Calculations on Ni2Pd2SnSi in P4mm, #99 with HSE06 yield a calculated band-gap energy of 0.00 eV.

With r2SCAN, we obtain for Ag3Sb in Pmmn, #59 a N_4d(EF) of Ag in states/(eV·Ag atom) of 0.036, a N_5s(EF) of Sb in states/(eV·Sb atom) of 0.039 and a N_5p(EF) of Sb in states/(eV·Sb atom) of 0.41.

With r2SCAN shifted to the HSE06 gap + spin-orbit coupling, we obtain for Cs3Pb2Br3Cl4 in Immm, #71 a calculated absorption onset relative to the band gap of 0.00 eV, a threshold energy for direct absorption of 10 per micrometer of 3.11 eV, an α_direct at λ = 589 nm of 2.8 per μm and an ideal solar cell efficiency for a 0.5 μm thick absorber with direct absorption only of 25.0 %.

Calculations on MgHfZrIn in P4/nmm with r2SCAN yield an EFG tensor eigenvalue Vzz for Mg of -0.09 ×10²¹ V/m², an electric field gradient asymmetry η at the magnesium nucleus of 0.00, a magnitude of the Mg quadrupole coupling constant of 0.419 MHz, a highest zero-field quadrupole resonance frequency of the Mg nuclei of 0.126 MHz, an EFG tensor eigenvalue Vzz for Hf of 4.59 ×10²¹ V/m² and an electric field gradient asymmetry η at the hafnium nucleus of 0.00.

With HSE06, we obtain for Hg3MnBr8 in R-3m a calculated band-gap energy of 2.58 eV.

With r2SCAN, we obtain for LaAg4 in I4/mmm an elastic constant C11 of 111 GPa, an elastic constant C12 of 70.7 GPa, an elastic constant C13 of 55.1 GPa, an elastic constant C33 of 109 GPa, an elastic constant C44 of 8.8 GPa and an elastic constant C66 of 18.9 GPa.

With r2SCAN, we obtain for NiSi4P4 in P1 an Im ε_inter at ħω = 0.5 eV of 8.3, an Im ε_inter at ħω = 0.75 eV of 9.9, an Im ε_inter at ħω = 1 eV of 8.8, an Im ε_inter at ħω = 1.25 eV of 7.5, an Im ε_inter at ħω = 1.5 eV of 7.5 and an Im ε_inter at ħω = 2 eV of 9.7.

Calculations on BaCu2As2 in I4/mmm, #139 with r2SCAN yield a B0 of 63 GPa.

With r2SCAN, we obtain for Ti5IrZn4 in P4/mmm, #123 a resistivity × MFP, worst axis of 60.5 ×10⁻¹⁶ Ω m².

Calculations on Rb2Pd2Hg in R-3m with r2SCAN+rVV10 yield a dNN(Pd–Hg) of 2.72 angstrom and a dNN(Rb–Pd) of 3.09 angstrom.

With r2SCAN+rVV10, we obtain for C14H13N3O8 in P-1, #2 a N 2p electron count per atom (filled states) of 2.8 and a centroid of the occupied N 2p PDOS (E_VBM = 0) of -6.63 eV.

With r2SCAN+rVV10, we obtain for CsPbI2F in P4/mmm, #123 an electron band mass of 0.23 m_e.

Calculations on V4O9 in C2/m, #12 with HSE06 yield a max. abs. magnetic moment per V atom (within atomic spheres) of 0.70 μB and a max. abs. magnetic moment per O atom (within atomic spheres) of 0.12 μB.

Calculations on CrTiSnO6 in P4_2nm, #102 with r2SCAN+U yield a ΔEf of -2.38 eV atom⁻¹.

With HSE06, we obtain for Cm5Ru2O12 in C2/m, #12 a calculated minimum direct band gap of 1.71 eV.

Calculations on RbSrPu2I8 in P2/m, #10 with r2SCAN+U yield a m(Pu) of 5.33 μB.

With r2SCAN, we obtain for TiNiSi-type LaPdSn an elastic constant C11 of 115 GPa, an elastic constant C12 of 48.6 GPa, an elastic constant C13 of 60.4 GPa, an elastic constant C22 of 129 GPa, an elastic constant C23 of 79.3 GPa and an elastic constant C33 of 108 GPa.

Calculations on Dy7Ir2Te2 in Imm2, #44 with r2SCAN yield a Te 5p electron count per atom (filled states) of 4.5 and an occupied Te 5p band centre relative to EF of -3.99 eV.

With r2SCAN, we obtain for LiGdS2 in I41/amd a ΔEf of -2.07 eV atom⁻¹.

With r2SCAN, we obtain for HfTiIn2 in P4/mmm (remark: metallic, and in good metals electrons carry most of the heat) a bulk modulus divided by modulus of rigidity of 1.64, a longitudinal speed of sound of 4.43 km s⁻¹, a transverse sound velocity of 2.57 km s⁻¹, an average sound velocity of 2.85 km s⁻¹, a T_Debye of 311 K and a lower limit of lattice thermal conductivity of 0.72 W/mK.

With r2SCAN, we obtain for BaMgZn2Ga2 in P-3m1, #164 a volume of 22.1 Å^3/atom.

Calculations on TaRuGa in P-62m, #189 with r2SCAN yield an optical absorption per unit volume of a small spherical particle in water between 400 and 700 nm of 7.6 μm²/μm³ and an optical absorption per unit volume of a small spherical particle in water between 700 and 1350 nm of 2.0 μm²/μm³.

With r2SCAN+rVV10, we obtain for C6H4HgN4S2 in C2/c, #15 an effective hole mass parallel to b of 1.1 m_e, a valence-band hole effective mass at an angle of 10° to the reciprocal axis c* of 3.4 m_e and a hole mass 10° off the a-axis of 4.5 m_e.

Calculations on Sr2InSbTe5 in Cmc2_1, #36 with r2SCAN+rVV10 yield an energy separation ΔE to the next valence band of 0.48 eV.